Calculations on a neutral F interstitial in Mg6CdZnO8 [C2/m] (32-atom cell) with r2SCAN+D4 yield a total magnetization of the cell of 1 μB and a largest atomic spin magnetic moment of 0.520 μB.
Calculations on Mg3Ta6O11 [P-3m1] with PBEsol yield a calculated maximum gap around the Fermi energy of 0.315 eV and a calculated HOMO-LUMO energy gap ΔEHL of 0.315 eV.
With PBEsol, we obtain for Ru7Ir3 [P-6m2] an elastic stiffness constant C33 of 714.7 GPa, an elastic stiffness constant C44 of 158.7 GPa and a ν_VRH of 0.268.
With SevenNet-0 (machine-learned potential), we obtain for an As substitutional on Te (next to 3 Bi and 3 Ge) in trigonal Ge2Bi2Te5 (1 of 20 replaced) (remark: doubtful: it includes the strain energy of another functional's geometry) a substitution energy of 0.8 eV.
With PBEsol, we obtain for an I substitutional on S in Mg2SSe [I-42d] (25% I-doped) a total magnetization of the cell of 0.957 μB and a largest atomic spin magnetic moment of 0.050 μB.
Calculations on ScZrZn2 [Cmcm] with BEEF-vdW yield a N(E) within ~0.2 eV of EF of 0.866 states/eV per atom.
With PBEsol, we obtain for La3PdPtGe4 [Cm] a volume per atom of 22 A^3/atom.
Calculations on a Bi substitutional on Mg in MgTiF6 [R-3] (1 of 4 replaced) with r2SCAN yield a doped-site bond distance d_avg, averaged over the 6 nearest neighbours of 2.234 angstrom.